According to PBEsol on HSE06 geometries, substitutional ruthenium on the gallium site in alpha-GaN (charge 0, spin 1/2, about Cs symmetry, nucleus: Ga with 4 N at 1.94 to 1.95 Å, 3.17 Å from the atom with the most spin, mean of 2 alike) (remark: the isotropic part lacks core polarization) has an isotropic hf interaction constant a of ⁶⁹Ga of -9.52 MHz and an anisotropic part (A∥ − a$_{iso}$)/2 of the ⁶⁹Ga hyperfine interaction of 1.27 MHz.